Calculated properties

Compound; Space group; System; Theory; Remark; Result
amorphous multicomponent oxide with In, Ga and Zn cations in a mole ratio of 1:3:6; -; "In atom (neighbours O at 2.06, 2.10, 2.11, 2.27 and 2.27 Å; nearest metal Zn at 3.03 Å; 2.48 Å from the defect) at an O vacancy (charge +1; the missing O was bonded to 3 In and 1 Zn; nearest metals In at 2.3 Å, Zn at 2.5 Å, In at 2.5 Å, In at 2.6 Å and In at 3.0 Å)"; DFT (r2SCAN); "not checked against measurements; a learned potential made the glass; it may ionize in a larger cell; this method's Ga and In couplings were 30 to 70% too small in two measured radicals; the isotropic part lacks core polarization; this form is never the stable one in HSE06"; "isotropic ¹¹⁵In HFCC 139 MHz; principal hyperfine parameter Aii of ¹¹⁵In (smallest in magnitude) 138 MHz; ¹¹⁵In HFCC (intermediate-magnitude principal component) 138 MHz; largest-magnitude principal value of the ¹¹⁵In hyperfine tensor 142 MHz"
5-layer stack of WSe2 in AbA BcB CaC AcA CaC stacking; -; registry given bottom first, anions in caps; r2SCAN+rVV10; not checked against measurements; "conduction band minimum at 0.53 of the way along Γ–K relative to the top vacuum level -3.851 eV; proportion of the conduction-band-edge state localised in layer 1 from the bottom 14 %; proportion of the conduction-band-edge state localised in layer 2 from the bottom 27 %; proportion of the conduction-band-edge state localised in layer 3 from the bottom 28 %; proportion of the conduction-band-edge state localised in layer 4 from the bottom 23 %; proportion of the conduction-band-edge state localised in layer 5 from the bottom 8 %"
the aqueous conversion of [ZnBr(H2O)5]⁺ (octahedral, singlet) to [ZnBr(H2O)3]⁺ (tetrahedral, singlet); -; balanced by liquid water; r2SCAN-D4/SMD//B3LYP-D4 with no outer waters; not checked against measurements; standard Gibbs energy change (ΔG°, 25 °C) 6.6 kJ/mol
Si–O bond scission in Si(OSiH3)(CH3)2-OSiH3, a molecular model of low-k organosilicate glass, via acidic hydrolysis with H3O⁺ in water; -; associative pathway, 3 additional explicit waters, etchant concentration 1 mol/L; ωB97M-V/C-PCM//B3LYP-D4; "this method missed its lab check; in ωB97M-V/SMD it lies below a neighboring minimum, so is no barrier from that side; probably too high, as the hydronium must stay beside the bond"; ΔG of TS2 vs. separated reactants (Si–O cleavage, 25 °C) 81.7 kJ/mol
m-ZrO2(-111) hydroxylated with 4.5 bridging OH nm⁻²; -; "reaction O-H* + Ru(tmm)(CO)3 → O-Ru(CO)3(tmm·H)* (Ru(tmm)(CO)3 = tricarbonyl(trimethylenemethane)ruthenium) at a full inhibitor layer of aniline (bound by aniline + OH* → C6H6N* + H2O; 2.3 per nm²), less one molecule per cell,, 1.33 nm² supercell, gas pressure 10 Pa"; transition-state theory on rev-vdW-DF2//r2SCAN+rVV10; "not checked against measurements; other bonds change too; the product can fall back, so it assumes a further step that takes 1 s; with estimated vibrations"; "log10 of the net turnover frequency in s⁻¹ at 150 °C, neglecting competing reactions -13.9; log10 of the net turnover frequency in s⁻¹ at 250 °C, neglecting competing reactions -13.8; log10 of the net turnover frequency in s⁻¹ at 350 °C, neglecting competing reactions -13.7"
Nb5Ga13; Cmmm; r²SCAN meta-GGA geometry, axes labelled b, a, c from longest to shortest; r2SCAN with spin–orbit coupling; -; "resistivity–mean free path product for transport along a, constant-λ approximation 27.0 ×10⁻¹⁶ Ω m²; ρ₀λ product along b (constant mean free path approximation) 47.5 ×10⁻¹⁶ Ω m²; c-axis ρ₀λ figure of merit in the constant-mean-free-path approximation 21.6 ×10⁻¹⁶ Ω m²; resistivity scaling figure of merit ρλ (constant-λ approximation, from orientation-averaged σ) 28.7 ×10⁻¹⁶ Ω m²"
beta-trisilicon tetranitride; -; (H_{i} + Ge_{Si}) complex, charge +1, atom: Ge with 4 N at 1.79 to 1.92 Å, part of the defect; DFT (r2SCAN); -; ground-state partial charge on germanium from Bader analysis 2.17 e
bare Ru(0001); -; "(tert-butylimido)tris(dimethylamido)tantalum adsorbed on a full inhibitor layer of aniline (bound by aniline → C6H6N* + ½ H2; 1.9 per nm²), less one molecule per cell,, 1.57 nm² cell, gas at 10 Pa"; transition-state theory on optB88-vdW//r2SCAN+rVV10; "not checked against measurements; with estimated vibrations"; log10 θ_mol,eq (fractional, non-reactive) at 250 °C 0.0
the gas-phase silylation WCl5 + SiH4 → W(SiH3)Cl4 + HCl; -; -; ωB97M-V//ωB97X-D3(BJ); "not checked against measurements; strong spin-orbit coupling is left out"; "ΔrH(298 K) 65.8 kJ/mol; Gibbs free energy of the products relative to the reactants at 100 °C and 1 bar 58.0 kJ/mol; Gibbs free energy of the products relative to the reactants at 200 °C and 1 bar 55.9 kJ/mol; Gibbs free energy of the products relative to the reactants at 300 °C and 1 bar 53.7 kJ/mol; Gibbs free energy of the products relative to the reactants at 400 °C and 1 bar 51.4 kJ/mol"
a bilayer of WSSe (Se-W-S from the bottom) on WSe2 in AbA CaC stacking; -; sites lettered from the bottom, anions in capitals, strained to a common lattice; rev-vdW-DF2 with spin-orbit coupling; not checked against measurements; "valence-band maximum (VBM) at K vs. vacuum above the slab -5.721 eV; projected weight of the highest-energy valence band state on layer 1 from the bottom 99 %; projected weight of the highest-energy valence band state on layer 2 from the bottom 1 %; conduction band minimum at 0.55 of the way along Γ–K relative to the top vacuum level -4.609 eV; proportion of the conduction-band-edge state localised in layer 1 from the bottom 61 %; proportion of the conduction-band-edge state localised in layer 2 from the bottom 39 %"
Co; P63/mmc; randomly placed P atoms on Co sites, 3.1 per 100 lattice sites, begun with parallel moments; DFT-PBEsol; -; "site-averaged absolute magnetic moment 1.47 μ_B; maximum absolute atomic magnetic moment 1.59 μ_B"
amorphous multicomponent oxide with In, Ga and Zn cations in a mole ratio of 10:1:1; -; "hydroxyl's O at interstitial H (charge -1; with two electrons trapped on metals)"; LAK ΔSCF on r2SCAN geometries; "a learned potential made the glass; without the cell's charged background, about 0.2 eV higher per unit of positive charge; most sites may ionize in a larger cell; some sites aren't minima in HSE06; most sites include a lasting rearrangement of the glass; most sites are probably less stable than at charge +1"; "O 1s core-level shift (CLS) averaged over 17 sites and referenced to the mean O binding energy in the defect-free film 1.59 eV; lowest of 17 site-resolved oxygen 1s binding-energy shifts, with the oxygen mean in the defect-free film taken as zero 0.53 eV; highest O 1s core-level shift among 17 sites, relative to the mean O 1s binding energy of the defect-free film 2.33 eV; site-averaged O 1s CLS in 2-fold indium coordination (4 sites, site BE minus mean O BE in the defect-free film) 1.32 eV; ΔBE(O 1s) vs. the defect-free film's O mean, avg. of the 3 sites bonded to 2 In + 1 Zn 1.77 eV; site-averaged O 1s CLS in 3-fold indium coordination (7 sites, site BE minus mean O BE in the defect-free film) 1.60 eV"
P21/c monoclinic phase of HfO2 with Al dopants at 6.25% of cation sites and charge-neutralizing O vacancies at 1.56% of sites; -; epitaxial constraint: polar phase (111), biaxial strain +1%, orientation of lowest energy for this phase, 1 SQS, Hf30Al2O63; r2SCAN+rVV10; the monoclinic phase is strongly distorted; "effective coordination number (ECN) of Al 4.7; mean bond length of aluminum atoms 1.879 angstrom; effective coordination number (ECN) of Hf 6.0; mean bond length of hafnium atoms 2.105 angstrom; effective coordination number (ECN) of O 3.0; mean bond length of oxygen atoms 2.090 angstrom"
amorphous multicomponent oxide with In, Ga and Zn cations in a mole ratio of 5:1:3; -; "Zn atom (bonded to 4 O; 3.86 Å from the defect) at interstitial H (charge -1; as H on metal; nearest metals In at 1.8 Å, Zn at 1.9 Å, In at 2.7 Å, Zn at 2.8 Å and Zn at 3.6 Å)"; DFT (r2SCAN); "such values missed their lab check; a learned potential made the glass; usually not the lowest form at this charge"; "⁶⁷Zn quadrupole coupling C_Q (eQV_zz/h) 23.3 MHz; ηQ 0.53"
aqueous ligand exchange [SnCl2(H2O)4]²⁺ + Cl⁻ → [SnCl3(H2O)3]⁺ + H2O; -; -; PBE0-D3(BJ)/SMD//B3LYP-D4 with 12 explicit outer waters; "the same calculation in ωB97M-V/SMD missed its lab check; the method's mean absolute error on like measurements is 2.2 log units"; decadic logarithm of the complexation constant at 25 °C 3.2
α-AlF3(01-12) with one added AlF3 unit; -; reaction Al* + 3 F* + 3 HCOOH(g) → Al(HCOO)3(g) + 3 HF(g) at the added Al atom (originally bonded to 5 F), 1.92 nm² cell; r2SCAN+rVV10; this method missed its lab check on which materials etch; net reaction energy per atom removed 3.30 eV
indium gallium zinc oxide; P2/m; Mn_{Ga}, spin-1 center with charge +2 and pseudo-Cs symmetry, Ga/Zn row-ordered model; hybrid DFT (HSE06); -; "total net spin on gallium atoms 0.01 electrons; total net spin on indium atoms 0.01 electrons; total net spin on manganese atoms 2.05 electrons; total net spin on oxygen atoms -0.06 electrons; total net spin on zinc atoms 0.00 electrons"
SF6 adsorbate on a bare α-Al2O3(0001) slab; -; 0.73 intact molecules per nm²; r2SCAN+rVV10; not checked against measurements; adsorption energy, negative when adsorption is favourable -0.47 eV
pristine Mo(110); -; C atom (bonded to H and 2 C, and to 3 Mo of the surface) of intact adsorbed CoCp2, surface coverage 0.89 nm⁻²; r2SCAN+rVV10; partly dissociated, with a bond stretched by over 18%; "carbon–hydrogen bond length 1.12 angstrom; C-C bond length (min) 1.47 angstrom; maximum bond distance r_max(C–C) 1.52 angstrom; length of the shortest bond from carbon to surface molybdenum 2.32 angstrom; distance from C to the farthest surface Mo atom bonded to it 2.46 angstrom; height along the surface normal, measured from the adsorbate-free slab's topmost heavy atom 1.8 angstrom"
bare Ge(100), with buckled dimers (p(2×2)); -; "O atom (bonded to H and C; donating an H bond to O) of intact adsorbed acetylacetone (enol), coverage 0.78 per nm²"; r2SCAN ΔSCF on r2SCAN+rVV10 geometries; not checked against measurements; "core-level O 1s binding-energy shift (relative to O bonded to H and C in gaseous Hacac) -1.94 eV; initial-state part of the O 1s shift (relative to O bonded to H and C in gaseous Hacac) -0.05 eV; final-state (screening) part of the O 1s shift (relative to O bonded to H and C in gaseous Hacac) -1.89 eV"
clean RuAl(110); -; "surface Ru atom (bonded to 6 Al and 4 Ru, and to F of the adsorbate; 0.1 Å above the adsorbate-free surface's top heavy atom; one of 3 alike) beside reacted WF6 (split into F4W (on Al and Ru) and 2 × F (on Al and Ru)), surface coverage 1.00 nm⁻²"; RPBE ΔSCF on r2SCAN+rVV10 geometries; "its lab check passed, but had no case like this; other products may be lower"; Ru 3d5/2 chemical shift referenced to the substrate's own Ru 3d5/2 line -0.05 eV
unsupported 8-cation-layer (101) slab cleaved from ferroelectric o-HfO2 (Pca21); -; biaxially strained by +1.5%, bare surfaces, polar axis [001]; one-shot HSE06 on r2SCAN+rVV10 orbitals and geometries; "not checked against measurements; it may have no barrier to the lower form; only metastable; the k-mesh can miss a band edge"; "ionization energy at the positive polar face 5.43 eV; ionization potential (IP) of the negative polar face 7.54 eV; EA of the positively polarized surface 1.58 eV; E_vac − E_CBM at the negative polar face 3.70 eV; calculated band-gap energy (counting any surface states) 3.85 eV"
wurtzite GaN alloyed with Gd at 16.7% of the cation sites; -; (0001) film, equibiaxial strain -1%, one SQS realization, cell contents Ga40Gd8N48; DFT (r2SCAN); the same calculation in r2SCAN+rVV10 missed its lab check; "ε∞,⊥ 5.82; εzz^∞ (z ∥ c) 5.97"
wurtzite Al0.67Sc0.33N alloyed with B at 16.7% of the cation sites; -; stress-free, Al24Sc16B8N48 SQS supercell, one configuration; DFT (r2SCAN); not checked against measurements; "lattice parameter a 3.221 angstrom; c-axis lattice constant 4.864 angstrom"